Computed values

Task: estimate the r2SCAN result for NbTiGeSi3 in C2.
Answer: E_form -0.5 eV/atom

Q: What does r2SCAN give for PtLa2CaSr in P4/mmm, No. 123?
A: The E_form is -0.5 eV/atom.

Task: estimate the r2SCAN result for In3PAsSb in Cm.
Answer: E_form -0.3 eV/atom

Q: What does PET-OMAD-S (machine-learned potential) give for Zn3CaSr2Ba6 in Cmm2, No. 35?
A: The E_form is -0.1 eV/atom.

Task: estimate the PBEsol result for ZnZr5 in P-62m, No. 189.
Answer: E_form 0.0 eV/atom

Task: estimate the SevenNet-0 (machine-learned potential) result for AlInScY in P4mm, No. 99.
Answer: E_form -0.5 eV/atom

Q: What does PBEsol give for Mo2Nb in Cmcm, No. 63?
A: The E_form is -0.1 eV/atom.

Task: estimate the PBEsol result for ordered Hf0.25Ti0.75P in Pm-3m, No. 221.
Answer: E_form -1.2 eV/atom

Task: estimate the HSE06 result for Zr2PdAu3Al2 in P3m1.
Answer: E_form -0.7 eV/atom

Task: estimate the LDA result for GaAgSr2 in P4/mmm, No. 123.
Answer: E_form -0.3 eV/atom

Q: What does optB88-vdW give for BaHOI in P63mc, No. 186?
A: The E_form is -2.2 eV/atom.

Task: estimate the r2SCAN result for Pb2Ge3C in Cm, No. 8.
Answer: E_form 0.5 eV/atom

Q: What does r2SCAN-L give for PtAgNaF6 in P312, No. 149?
A: The E_form is -1.8 eV/atom.

Q: What does PET-OMat-S (machine-learned potential) give for Fe4YMg in F-43m, No. 216?
A: The E_form is 0.0 eV/atom.

Q: What does PBEsol give for Pb2CGe in Fmm2, No. 42?
A: The E_form is 0.6 eV/atom.

Task: estimate the HSE06 result for Mg4Sn3GeSb8 in P1.
Answer: E_form -0.2 eV/atom